Calculated properties

At the r2SCAN level, orthorhombic Au3Mg2SnY3 [Amm2, No. 38] shows a states at the Fermi level per eV per atom of its element (Y 4d) of 0.78, a states at the Fermi level per eV per atom of its element (Au 5d) of 0.051, a states at the Fermi level per eV per atom of its element (Sn 5s) of 0.021 and a states at the Fermi level per eV per atom of its element (Sn 5p) of 0.36.
At the r2SCAN level, orthorhombic Ca3CuGa2 [Pnma, No. 62] shows a nearest neighbours (Cu–Ga) of 2.50 Å, a nearest neighbours (Ca–Cu) of 2.93 Å and a nearest neighbours (Ca–Ga) of 3.04 Å.
At the r2SCAN + spin-orbit coupling level, C4H3KN2O4 [C2/c] shows a valence spin splitting of 0.00 meV, a valence spin splitting coefficient α of 0.00 eV Å, a conduction spin splitting of 0.00 meV and a conduction spin splitting coefficient α of 0.00 eV Å.
At the r2SCAN level, Sr2AgIn2 [Amm2] shows a wavelength (dip in reflectance) of 520 nm and a reflectance (dip in reflectance) of 43 %.
At the r2SCAN level, trigonal AuBa6Ir2 [P-31m, No. 162] shows an elastic constant (C11) of 36.5 GPa, an elastic constant (C12) of 17.9 GPa, an elastic constant (C13) of 13.2 GPa, an elastic constant (C33) of 29.0 GPa, an elastic constant (C44) of 8.1 GPa and an elastic constant (C15) of -1.4 GPa.
According to r2SCAN+U, triclinic BaO12Pu3Rb2 [P-1, No. 2] has an electrons per atom (filled shells, Rb 4p) of 6.0, a band centre from the valence band top (filled shells, Rb 4p) of -9.26 eV, an electrons per atom (filled shells, Ba 5p) of 5.9, a band centre from the valence band top (filled shells, Ba 5p) of -10.91 eV, an electrons per atom (filled shells, Pu 6d) of 1.6 and a band centre from the valence band top (filled shells, Pu 6d) of -3.53 eV.
At the r2SCAN level, EuSiTeO6 [P312] shows a volume of 12.7 Å³ per atom.
At the r2SCAN level, the 155Gd Mössbauer spectrum of orthorhombic Gd2Ir2LaMg3Pt [Amm2, No. 38] shows an isomer shift against a source in SmPd3 (Gd) of 0.17 mm/s, a quadrupole coupling (Gd) of 2.39 mm/s, a field gradient Vzz (Gd) of 5.44 ×10²¹ V/m² and a field gradient's asymmetry (Gd) of 0.92.